r²SCAN+rVV10 gives H4 Hg1 O6 Te1 (space group Pna2_1) a bulk modulus divided by modulus of rigidity of 2.13, a longitudinal wave speed c_L of 3.80 km/s, a shear wave velocity of 2.04 km/s, a mean sound velocity v_m of 2.28 km/s, a Debye temperature (Θ_D) of 310 K and an amorphous limit of the lattice thermal conductivity of 0.91 W/(m·K).
r2SCAN gives Eu2GdSbO6 (space group I4/m) an electron effective mass for density of states calculations of 0.27 m₀, a 300 K effective density of conduction-band states N_C of 3.6e+18 cm⁻³, a spacing of the two lowest conduction bands in the spin channel of the CBM of 0.48 eV, an energy separation to the opposite-spin conduction band minimum of 0.36 eV, a hole DOS mass m_dh of 39 m₀ and a VB effective density of states at 300 K of 6.1e+21 cm⁻³.
r2SCAN gives Cu6ZnSi (space group P-6m2) a shortest Cu–Cu distance of 2.53 Å, a NN Cu–Si separation of 2.54 Å and a NN Cu–Zn separation of 2.55 Å.
r²SCAN + spin-orbit coupling gives F1 Fr4 H3 (space group Pm-3m) a spin-orbit splitting energy Δ_0 of the valence band of 0.00 eV, a SOC-induced valence-band spin splitting of 0.00 meV, a valence-band spin-splitting coefficient α of 0.00 eV Å, a conduction band spin-splitting energy of 0.00 meV and a conduction band spin splitting parameter α_c of 0.00 eV Å.
r2SCAN predicts that Co1 Ga3 Ru2 Sc3 (space group P-62m) has a reflectance dip wavelength of 410 nm and a reflectivity at the dip of 48 %.
r2SCAN predicts that La2Rh4ZnSi3 (space group P-4m2) has an ε_2 at 0.5 eV excluding the intraband (Drude) term of 64, an ε_2 at 0.75 eV excluding the intraband (Drude) term of 48, an ε_2 at 1 eV excluding the intraband (Drude) term of 40, an ε_2 at 1.25 eV excluding the intraband (Drude) term of 26, an ε_2 at 1.5 eV excluding the intraband (Drude) term of 23 and an ε_2 at 2 eV excluding the intraband (Drude) term of 16.
r2SCAN gives Al14 W1 (space group P4_2/mnm) a volume per atom of 16.0 Å³ per atom.
r2SCAN gives C3 Ge3 Ta4 V2 (space group C2/c) a ρ × λ (worst axis) of 19.1 ×10⁻¹⁶ Ω m².
r2SCAN predicts that Ti2Nb6Sn (space group C2/m) has a volume per atom of 18.2 Å³ per atom.
r2SCAN predicts that CaLa2PtO6 (space group P21/c) has a V_zz at the Ca nucleus of -0.62 ×10²¹ V/m², a Ca-site field-gradient asymmetry parameter of 0.49, a Ca NQCC (absolute value) of 0.610 MHz, a max. NQR freq. (Ca) of 0.128 MHz, a V_zz at the La nucleus of -12.7 ×10²¹ V/m² and a La-site field-gradient asymmetry parameter of 0.26.
r²SCAN+rVV10 gives C20H32O2Si4 (space group P-1) a NN H–C separation of 1.09 Å, a shortest C–C distance of 1.39 Å and a NN Si–O separation of 1.64 Å.
r2SCAN predicts that Sc4 Y5 (space group I4/mmm) has a ρ × λ (worst axis) of 31.8 ×10⁻¹⁶ Ω m² and a spin polarization of the current of 3 %.
r²SCAN+rVV10 predicts that Ir1 Nb1 Se4 (space group Pmn2_1) has an electron occupation of the 5d subshell per iridium atom of 7.6, a centre of gravity of the occupied Ir 5d states with respect to the top of the valence band of -3.50 eV, an electron occupation of the 4d subshell per niobium atom of 4.0, an electron occupation of the 4p subshell per selenium atom of 4.3 and a centre of gravity of the occupied Se 4p states with respect to the top of the valence band of -3.37 eV.
r2SCAN predicts that Al4 Co1 Nd1 (space group Pmma) has a NN Co–Al separation of 2.28 Å and a NN Nd–Co separation of 2.97 Å.
r2SCAN predicts that Ga2 Ti1 Zr3 (space group Cmmm) has a maximum local spin magnetic moment μ_spin within a sphere of 1.27 μB.
r²SCAN+U gives Ca1 F5 Mn1 (space group C2/c) an electron effective mass for density of states calculations of 9.6 m₀, a 300 K effective density of conduction-band states N_C of 7.4e+20 cm⁻³, a spacing of the two lowest conduction bands in the spin channel of the CBM of 2.04 eV, a hole effective mass m_p* of 4.1 m₀, a hole DOS mass m_dh of 8.3 m₀ and a VB effective density of states at 300 K of 6e+20 cm⁻³.